Q: What does r2SCAN give for RhSbP in P21/c?
A: The bulk modulus is 143 GPa.